Calculated properties

crystal; system; functional; remark; result
pristine W(110); reaction CF3COOH → C2OF3* + O* + H* (in which further bonds part too), 1.13 nm² surface unit cell; r2SCAN+rVV10; this method missed its lab check on barriers; "activation barrier from the adsorbed state 0.64 eV; apparent activation energy relative to the separated reactants -1.86 eV"
gas-phase reaction MoO2Br2 + SiH(OSiH3)3 → MoH(O)2Br + SiBr(OSiH3)3; "second reactant: a molecular model of a hydride; surface modeled: silica"; ωB97X-D3(BJ); -; "R_Mo–Br (reacting bond in reactant 1) 2.38 Å; MBO of the reacting Mo–Br bond in reactant 1 1.03; Hirshfeld charge of Mo in the first reactant 0.83 e; reacting Si-H bond distance in reactant 2 1.47 Å; BO_Mayer(Si–H) of the reacting bond in reactant 2 0.97; Hirshfeld charge of the reacting Si atom in the second reactant 0.56 e"
product complex of the gas-phase silylation CoCp(CO)2 + SiH4 → Co(SiH3)(CO)2 + CpH; singlet spin state; PW6B95-D3(BJ)//ωB97X-D3(BJ); not checked against measurements; H − H(separated reactants) at 298 K 24.4 kJ/mol
H atom loss on electron ionization of gaseous PH2(CF3) leaving a rearranged PH(CF3)⁺ cation and 2 free electrons; -; PBE0-D3(BJ)//ωB97X-D3(BJ); not checked against measurements; 0 K thermochemical threshold energy 11.77 eV
TaSi2 thermal ALD with alternating TaF5 and SiH2I2 pulses, TaF5 first, on Si-terminated TaSi2(10-12); doses: 10 Pa for 2 s then 100 Pa for 10 s, with 5 s purges; a mean-field microkinetic model on optB88-vdW//rev-vdW-DF2 (worse than guessing on published processes); "this model missed its lab check; some by-products' volatility is assumed; no growth of TaSi2; that may be false, as this functional puts deposition too far uphill"; "net GPC (Si, 100 °C) 0.012 atoms/nm²; net GPC (Ta, 100 °C) 0.0061 atoms/nm²"
SiClI3(ads) → SiClI2(ads) + I(ads) on Si-terminated C54-phase TiSi2(111); -; RPBE//rev-vdW-DF2; not checked against measurements; ΔE_r (each adsorbed species calculated separately) -1.02 eV
polar Pca2₁ phase of HfO2 with 12.5 cat.% Gd and compensating vacancies on 3.12% of O sites; ε_biax = +2%, (111) film, one Hf28Gd4O62 SQS, monodomain, axes: 1 long, 3 along P (P = 0 in fluorite); r²SCAN; "not checked against measurements; the polar phase is strongly distorted; functionals disagree widely"; e33 piezoelectric coefficient -0.06 C m⁻²
non-crystalline InGaZnO4 formed by cooling at 3 kelvin per picosecond; "O atom (bonded to 1 In, 1 Ga and 1 Zn; 2.79 Å from the defect) at an O vacancy (charge +2; the missing O was bonded to 1 In, 1 Ga and 2 Zn; nearest metals Zn at 2.1 Å, Zn at 2.2 Å, Ga at 2.2 Å, In at 2.3 Å and Ga at 2.9 Å)"; r²SCAN; "not checked against measurements; a learned potential made the glass; without the cell's charged background, about 0.2 eV higher per unit of positive charge; with the core hole its sign may differ"; "O 1s BE shift (initial state only) vs. mean O BE of the defect-free film 0.01 eV; change in the atom's initial-state O 1s binding energy on introducing the defect 0.07 eV"